hexafluorobutadiene adsorbed on Si(110), with one H on each top Si atom, adsorbed without dissociation, 0.80/nm² by RPBE-D3//r²SCAN+rVV10 (remark: not checked against measurements) → binding energy to the surface (negative if bound) -0.23 eV
SiH3(NMe2) adsorbed on bare β-Si3N4(0001), coverage 0.67 per nm², intact by RPBE-D3//r²SCAN+rVV10 (remark: not checked against measurements; the surface is metastable, as it has a lower form; at best metastable, as a reacted form is lower in r2SCAN+rVV10) → binding energy to the surface (negative if bound) -1.93 eV
AlEt3 adsorbed on bare RuAl(110), adsorbed without dissociation, 1.00/nm² by vdW-DF2 (remark: the same calculation in r2SCAN+rVV10 missed its lab check; counts from the monomer, though the vapour can be largely dimers) → binding energy to the surface (negative if bound) -1.10 eV
acetic acid adsorbed on α-cristobalite SiO2(101) with 4.9 Si-CH3 per nm², adsorbed without dissociation, 0.61/nm² by rev-vdW-DF2//r²SCAN+rVV10 (remark: not checked against measurements) → binding energy to the surface (negative if bound) -0.46 eV
BF<sub>3</sub> adsorbed on the clean Mo(110) surface, adsorbed without dissociation, 0.89/nm² by r²SCAN+rVV10 (remark: this method missed its lab check) → binding energy to the surface (negative if bound) -0.89 eV
Ni(CO)<sub>4</sub> on Ni/Si-terminated NiSi(111) in the presence of preadsorbed silicon (5.2 × 10¹⁴ atoms/cm²), cell cross-section 1.16 nm^2 by r²SCAN+rVV10//rev-vdW-DF2 (remark: the same calculation in rev-vdW-DF2 missed its lab check on clean surfaces; the surface itself rearranges; an adsorbed state may be short-lived) → ΔE<sub>ads</sub> (negative for stable adsorption) -0.73 eV, adsorption energy relative to that on the clean surface (positive = destabilized) 0.74 eV
Al(C<sub>2</sub>H<sub>5</sub>)Cl<sub>2</sub> adspecies on the Al termination of Al<sub>3</sub>Ti(110) by r²SCAN+rVV10//rev-vdW-DF2 (remark: the same calculation in rev-vdW-DF2 missed its lab check) → ΔE<sub>ads</sub> (negative for stable adsorption) -1.93 eV, E<sub>form</sub> using solid Al and CH<sub>4</sub>, HCl and H<sub>2</sub> gases as references -2.59 eV
atomic Cl on N-precovered Rh(111) (6.0 N/nm²), cell cross-section 1.01 nm^2 by r²SCAN+rVV10//rev-vdW-DF2 (remark: the same calculation in rev-vdW-DF2 missed its lab check on clean surfaces; the layer has a lower arrangement that the search missed; the slab's lower magnetic state isn't used) → ΔE<sub>ads</sub> (negative for stable adsorption) -3.27 eV, adsorption energy relative to that on the clean surface (positive = destabilized) 0.54 eV
HF adsorbed on the clean Ni(111) surface, adsorbed without dissociation, 1.20/nm² by vdW-DF2 (remark: the same calculation in r2SCAN+rVV10 missed its lab check) → binding energy to the surface (negative if bound) -0.15 eV
CH<sub>2</sub> on H-terminated Si<sub>0.5</sub>Ge<sub>0.5</sub>(100)-(2×1), with one H per dimer atom, adsorbed without dissociation, 0.82/nm² by rev-vdW-DF2//r²SCAN+rVV10 (remark: not checked against measurements; one random arrangement of the alloy; at best metastable, as a reacted form is lower in r2SCAN+rVV10; a bond of the surface opens) → binding energy to the surface (negative if bound) -3.93 eV
CF<sub>2</sub> adsorbed on hydroxylated m-HfO<sub>2</sub>(-111), 2.3 terminal + 2.3 bridging OH nm⁻², adsorbed without dissociation, 0.76/nm² by RPA@PBEsol//r²SCAN+rVV10 (remark: not checked against measurements; at best metastable, as a reacted form is lower in r2SCAN+rVV10; a bond of the surface opens) → binding energy to the surface (negative if bound) -1.28 eV
tBuCOOH adsorbed on diamond(100)-(2×1), with one H on each dimer atom, adsorbed without dissociation, 0.99/nm² by ωB97M-V//r²SCAN+rVV10 (remark: not checked against measurements) → binding energy to the surface (negative if bound) -0.51 eV
Mo(CO)6 adsorbed on bare Cu2O(111), coverage 0.81 per nm², intact by HSE06-D3//r²SCAN+rVV10 (remark: not checked against measurements; partly dissociated, with a bond stretched by over 18%; a bond of the surface opens) → binding energy to the surface (negative if bound) -1.22 eV
SiH<sub>4</sub> on the bare (110) surface of rutile GeO<sub>2</sub>, adsorbed without dissociation, 0.93/nm² by rev-vdW-DF2//r²SCAN+rVV10 (remark: not checked against measurements; depends on the slab's thickness; at best metastable, as a reacted form is lower in r2SCAN+rVV10) → binding energy to the surface (negative if bound) -0.43 eV
H<sub>2</sub>O adsorbed on the amorphous Al<sub>2</sub>O<sub>3</sub> surface carrying 7.2 OH per square nanometre, adsorbed without dissociation, 0.90/nm² by HSE06-D3//r²SCAN+rVV10 (remark: not checked against measurements; one small patch, and a learned potential made the glass; the surface is metastable, as it has a lower form) → binding energy to the surface (negative if bound) -0.82 eV
N<sub>2</sub>H<sub>4</sub> adsorbed on the clean Ru(0001) surface, adsorbed without dissociation, 0.99/nm² by RPBE (remark: the same calculation in r2SCAN+rVV10 missed its lab check) → binding energy to the surface (negative if bound) -0.84 eV